formula & system & method & remark & result \\
\hline
free-standing (211) slab of antipolar orthorhombic (Pbca) HfO$_2$ with 5 cation layers & indexed on a 10.0 × 5.2 × 5.0 Å cell, with 4 H2O taken up on each face per 89 Å² cell & PBEsol on r2SCAN+rVV10 geometries & not checked against measurements; sensitive to the arrangement of H & magnitude of the difference between its faces' vacuum levels 0.20 eV \\
freestanding ZrO$_2$ membrane with (112) faces and 8 cation layers, derived from the tetragonal P42/nmc polymorph & indexed on a 3.6 × 3.6 × 5.2 Å cell, with 3 H2O taken up on each face per 37 Å² cell & r2SCAN+rVV10 & not checked against measurements; it may have no barrier to the lower form; some molecules are loosely bound and turn easily; sensitive to the arrangement of H; only metastable & magnitude of the difference between its faces' vacuum levels 0.00 eV; change in ionisation energy from the bare film (from the bulk band edge, mean of both faces) 0.98 eV \\